Q: What does PET-MAD-S 1.6 (machine-learned potential) give for BeGeCTe in #24?
A: The minimum optical phonon frequency ω_min at the Γ point (imaginary modes negative) is 108.3 cm-1.

Q: What does GW (G₀W₀@PBE) give for ordered W0.5Mo0.5Te2 in #187 (under 4.5 GPa pressure)?
A: The calculated smallest valence-to-conduction band gap at the same k-point is 1.076 eV.

Q: What does r2SCAN give for La2Rh2In in P4/mbm?
A: The near-Fermi-level density of states (DOS, window half-width ≈ 0.2 eV) is 0.554 states/eV per atom.

Q: What does MACE-MPA-0 (machine-learned potential) give for Ca3GeO in #221 (in the Ca3PbO lattice)?
A: The Hill-averaged shear modulus G_H is 37.64 GPa, the VRH Young's modulus is 88.93 GPa, the C11 is 87.31 GPa, the C12 is 26.13 GPa and the C44 is 43.23 GPa.

Q: What does r2SCAN+rVV10 give for FeNi2O3 in #164 (+0.8% equibiaxial strain in (10-10)) (remark: not the ground state)?
A: The magnetic moment is 1.33 μ_B/atom.

Q: What does PBE+U give for Rb2Fe2As2O7 in #44?
A: The magnetic moment is 0.00 μ_B/atom.

Q: What does PET-MAD-S 1.6 (machine-learned potential) give for KHfPBr2 in #187 (remark: without LO-TO splitting)?
A: The highest Γ-point phonon frequency is 341 cm-1.

Task: estimate the rigid-ion Morse (force field) result for LN-type ZnTiO3.
Answer: atomic volume 10.1 Å^3/atom

Q: What does PBE give for Cs2FeCdSi6N6 in #225?
A: The atomic volume is 28.3 Å^3/atom.

Q: What does rev-vdW-DF2 give for ordered SnS0.25Se1.75 in #156 (remark: doubtful: the gap is so narrow that the bands may be inverted)?
A: The effective mass of electrons is 0.27 m0.

Q: What does LDA give for ordered GaSb0.75As0.25 in #215 (under uniaxial strain of +1% in the [001] direction)?
A: The near-Fermi-level density of states (DOS, window half-width ≈ 0.2 eV) is 0.022 states/eV per atom, the E_strained − E_unstrained is 0.543 meV per atom and the uniaxial stress (+ tensile, − compressive) is 0.670 GPa.

Task: estimate the r2SCAN result for LuYO3 in #156.
Answer: atomic volume 12.9 Å^3/atom

Task: estimate the PBEsol result for NbMoSi4 in #65 (remark: doubtful: it includes the strain energy of another functional's geometry).
Answer: formation enthalpy -0.57 eV per atom

Q: What does PBEsol give for MgCd2HgTe4 in Pm (-2.25% uniaxial strain along [010])?
A: The a-axis length is 6.562 angstrom, the length of lattice vector b is 4.494 angstrom, the lattice parameter c is 9.181 angstrom, the calculated density is 5.889 g/cm3, the average nearest-neighbour interatomic distance is 2.793 angstrom and the shortest Hg nearest-neighbour distance is 2.811 angstrom.

Task: estimate the TASK result for GeSiO3 in #221.
Answer: calculated smallest valence-to-conduction band gap at the same k-point 3.348 eV

Q: What does MACE-MPA-0 (machine-learned potential) give for L12 PdAu3 in #221 (remark: without LO-TO splitting)?
A: The highest Γ-point phonon frequency is 152 cm-1.